Simulation summary

## Na2InSn [P63/mmc]
PBE+D3(BJ) results
remark: doubtful
lowest q = 0 optical phonon frequency ν_opt (minus sign if imaginary): -49.06 cm⁻¹

## ZrSi2CGe2 [P3m1]
PET-OMAD-S (machine-learned potential) results
lowest q = 0 optical phonon frequency ν_opt (minus sign if imaginary): -32.75 cm⁻¹

## InS, nanosheet
LDA results
lowest q = 0 optical phonon frequency ν_opt (minus sign if imaginary): 42.80 cm⁻¹

## Cd2STe [P-4m2], (110) biaxial strain, ε∥ = +1.5%, ε⊥ = 0
Stillinger-Weber (force field) results
lowest q = 0 optical phonon frequency ν_opt (minus sign if imaginary): 99.80 cm⁻¹